Simulation summary

thermal ALD of Ir on Ir(111) from Ir(EtCp)(chd), then O3, then H2 (doses: 10 Pa for 2 s then 100 Pa for 10 s then 100 Pa for 10 s, with 5 s purges, chd: 1,3-cyclohexadiene) was studied in a mean-field microkinetic model on rev-vdW-DF2 (worse than guessing on published processes) (remark: this model missed its lab check; the model has no sink for the precursor's carbon, so any that stays limits growth; rests on which adsorbates are assumed to crowd each other; the precursor may go on decomposing, so the real window may end far lower; the film may be impure), where its lowest temperature of the ALD window (scanned from 50 to 400 °C) equals 250 °C.